Computed values

Within DFT (r2SCAN), the Al-Mn complex formed by replacing two Cu atoms with one Al and one Mn in cubic Cu (space group #225) (108-site supercell, 2.65 Å apart, on lattice sites 2.53 Å apart, sharing 4 host neighbours) is found to have a nearest Mn–Cu separation of 2.52 Å and an off-centre shift of manganese relative to its lattice site of 0.06 Å.